{"formula": "Zn4AsSe2I", "sg": "I-42m", "xc": "r2SCANh", "calculated least direct gap [eV]": 2.07, "calculated band gap with spin-orbit coupling [eV]": 1.91, "density [g/cm³]": 5.22, "energy above competing phases [meV/atom]": 22}
{"formula": "Sr5P2O2", "sg": "Ima2, #46", "xc": "DFT-r2SCAN", "calculated least direct gap [eV]": 1.78}
{"formula": "TiZnBi2O6", "sg": "P1, #1", "xc": "r2SCAN+D4", "energy above competing phases [meV/atom]": 100}
{"formula": "Mg2Ti3", "sg": "C2/m", "xc": "DFT-r2SCAN", "calculated band gap [eV]": 0.00}
{"formula": "LaGeP2", "sg": "P1", "xc": "r2SCAN+rVV10", "density [g/cm³]": 5.08, "energy above competing phases [meV/atom]": 59}
{"formula": "La5GdTh8Pu", "sg": "P3m1", "xc": "DFT-r2SCAN", "largest atomic moment [μB]": 7.85, "magnetisation [T]": 0.00, "size of the spin polarisation at Fermi level [%]": 0.00, "lead of parallel spins over the best other order [meV per magnetic atom]": -6}
{"formula": "Zr4PtGa3", "sg": "Imm2", "xc": "DFT-r2SCAN", "volume [Å³ per atom]": 19.3}
{"formula": "Co2ScLaC2", "sg": "P21, #4", "xc": "DFT-PBEsol", "bulk modulus [GPa]": 137}
{"formula": "ZnAl2SiN4", "sg": "P21", "case": "no spin", "xc": "DFT-r2SCAN", "calculated least direct gap [eV]": 4.21}
{"formula": "CuHgO2", "sg": "P21/c", "xc": "r2SCAN+U", "shear modulus [GPa]": 30, "Young's modulus [GPa]": 80}
{"formula": "W3Zr2B3", "sg": "P2/m, #10", "xc": "DFT-r2SCAN", "density [g/cm³]": 11.99, "energy above competing phases [meV/atom]": 105, "cohesive energy [eV/atom]": 7.25, "states at Fermi level [per eV per atom]": 0.31}
{"formula": "FeF3", "sg": "Pmmn", "xc": "r2SCAN+U", "magnetic moment [μB per atom]": 0.00}
{"formula": "Cu2CTe3", "sg": "P1, #1", "xc": "r2SCAN+rVV10", "volume [Å³ per atom]": 22.3}
{"formula": "NiLa", "sg": "Cmcm, #63", "xc": "DFT-r2SCAN", "formation energy [eV per atom]": -0.26, "observed": "formation enthalpy -49.6 kJ/mol (CrB type)"}
{"formula": "MnTi15C10", "sg": "R3m, #160", "xc": "DFT-r2SCAN", "calculated band gap [eV]": 0.00}
{"formula": "Bi5Ga3", "sg": "P2/m, #10", "xc": "r2SCAN+rVV10", "formation energy [eV per atom]": 0.01}